Calculated properties

α-cristobalite SiO2(101) with a surface NH2 density of 4.9 nm⁻², etch step (*O)3Si(NH2) + HF(g) → (*O)3SiF + NH3(g) (HF replacing NH2, with a neighbouring group of the surface as the proton's relay), cell area 1.63 nm²
functional: rev-vdW-DF2//r2SCAN+rVV10
remark: r2SCAN+rVV10 missed its lab check on barriers; the surface is metastable, as it has a lower form
activation barrier (from the adsorbed state): 1.10 eV
transition-state energy (relative to the separated reactants): 0.45 eV
reverse barrier (from the adsorbed products): 1.47 eV

β-Si3N4(0001) with 6.0 F and 6.0 NH per nm², ligand transfer F* + SiCl(CH3)3 → Cl* + SiF(CH3)3, which hands Cl to a top Si atom (originally bonded to 3 N and 1 F), 1.50 nm² cell
functional: HSE06-D3(BJ)//r2SCAN+rVV10
remark: r2SCAN+rVV10 missed its lab check on barriers
activation barrier (from the adsorbed state): 2.46 eV
transition-state energy (relative to the separated reactants): 1.94 eV
reverse barrier (from the adsorbed products): 2.36 eV
overall barrier (largest rise from any state to a later one, desorption included): 2.46 eV

alpha-AlF3 (01-12), 6-fold coordinated site, ligand transfer F* + SiHCl(CH3)2 → H* + SiFCl(CH3)2, which hands H to a top Al atom (originally bonded to 6 F), 1.92 nm² supercell
functional: HSE06-D3(BJ)//r2SCAN+rVV10
remark: r2SCAN+rVV10 missed its lab check on barriers; a higher saddle may lie on the way; a lower path may exist; the barrier may be largely the molecule's release from another site
activation barrier (from the adsorbed state): 1.01 eV
transition-state energy (relative to the separated reactants): -0.03 eV
reverse barrier (from the adsorbed products): 0.87 eV
overall barrier (largest rise from any state to a later one, desorption included): 1.53 eV

Y2O3 in the amorphous state, reaction Y-O + NH3 → Y-NH2 + H-O of one molecule with one Y-O bond, at one 2.33 Å Y–O bond chosen for a low-energy product, with the attacked Y bonded to 7 O and the leaving O bonded to 4 Y at 103°, 132° and 139° to the bond
functional: rev-vdW-DF2 on r2SCAN+rVV10 geometries
remark: barely checked against measurements; a learned potential made the glass; other bonds change too; probably about 0.2 eV too low, to judge by coupled cluster on molecules; the search is unsure in glasses with a metal
activation barrier (from the molecule's lowest state beside the bond): 0.29 eV

otherwise H-covered Ge(001)-2×1, with its top layer of Si, reaction Cl* + H* → HCl(g) (recombinative desorption) at the two atoms of one dimer (Si-Cl and Si-H), 2.56 nm² cell
functional: HSE06-D3(BJ)//r2SCAN+rVV10
remark: r2SCAN+rVV10 missed its lab check on barriers; no saddle was found
activation barrier: 2.95 eV

Ge(111) with one Cl bonded to every outermost Ge atom, etch step (*Ge)GeCl3 + *Ge-Cl → *Ge-*Ge + GeCl4(g), where the two that stay were already bonded before the step (GeCl4 leaving, with a neighbour's Cl; once the site has reacted with 2 HCl), 1.25 nm² supercell
functional: r2SCAN+rVV10
remark: this method missed its lab check on barriers; includes the strain of a crowded layer; its electronic state is in doubt
activation barrier: 0.40 eV
overall barrier (largest rise from any state to a later one, desorption included): 0.47 eV

fluorinated monoclinic HfO2(-111), with 18.3 F per nm², ligand transfer F* + HBr → Br* + HF, which hands Br to a top Hf atom (originally bonded to 5 F and 3 O), 1.31 nm² cell
functional: HSE06-D3(BJ)//r2SCAN+rVV10
remark: r2SCAN+rVV10 missed its lab check on barriers; a higher saddle may lie on the way; a lower path may exist; a surface atom is also pulled from its site; the saddle covers only part of the step; the starting site has a lower form; the surface is metastable, as it has a lower form
activation barrier (from the adsorbed state): 0.77 eV
transition-state energy (relative to the separated reactants): 0.38 eV

fluorine-terminated silicon (110) with one Si-F bond per top-layer atom, etch step (*Si)(*SiF)SiF2 + H2O(g) → (*Si)SiF2(OH) + *SiHF (H2O breaking the Si-Si chain bond; once the site has reacted with 1 F2), cell area 1.25 nm²
functional: r2SCAN+rVV10
remark: this method missed its lab check on barriers
activation barrier (from the adsorbed state): 1.57 eV
transition-state energy (relative to the separated reactants): 1.04 eV
reverse barrier: 1.95 eV

fluorinated α-Al2O3(0001) with 10.2 F/nm², ligand transfer F* + HCOOH → HCOO* + HF, which hands HCOO to a top Al atom (originally bonded to 2 O and 2 F), 1.37 nm² supercell
functional: RPBE//r2SCAN+rVV10
remark: r2SCAN+rVV10 missed its lab check on barriers; a lower path may exist; the starting site has a lower form
activation barrier (from the adsorbed state): 1.41 eV
transition-state energy (relative to the separated reactants): 0.54 eV
reverse barrier (from the adsorbed products): 0.61 eV
overall barrier (largest rise from any state to a later one, desorption included): 1.41 eV

otherwise bare AlSb(110), reaction CH3* + H* → CH4(g) (recombinative desorption) at two bonded surface atoms (Al-CH3 and Sb-H), 1.61 nm² supercell
functional: RPBE//r2SCAN+rVV10
remark: r2SCAN+rVV10 missed its lab check on barriers
activation barrier: 1.17 eV
reverse barrier (from the adsorbed products): 1.60 eV

amorphous Ta2O5 surface with an OH density of 4.7 nm⁻², reaction O-HfCl3* + H2O → O-HfCl2(OH)* + HCl (co-reactant's ligand exchange; following O-H* + HfCl4 → O-HfCl3* + HCl; the grafted Hf is bonded to two O and one OH of the surface), 1.27 nm² supercell
functional: HSE06-D3(BJ)//r2SCAN+rVV10
remark: r2SCAN+rVV10 missed its lab check on barriers; a lower path may exist; one patch of a glass that a learned potential made; other bonds change too; the barrier may be largely the molecule's release from another site
activation barrier (largest rise from a minimum to a saddle): 0.85 eV
transition-state energy (relative to the separated reactants): -0.03 eV

hydroxylated anatase TiO2(001), OH_t density = 4.7 nm⁻² (t = terminal), reaction O-H* + TiCp(OMe)3 → O-Ti(C5H5)(OMe)2* + MeOH (first ligand exchange), 1.28 nm² supercell
functional: HSE06-D3(BJ)//r2SCAN+rVV10
remark: r2SCAN+rVV10 missed its lab check on barriers; a higher saddle may lie on the way; a lower path may exist
activation barrier (from the adsorbed state): 0.57 eV
transition-state energy (relative to the separated reactants): -0.75 eV
reverse barrier (from the adsorbed products): 0.30 eV
overall barrier (largest rise from any state to a later one, desorption included): 0.57 eV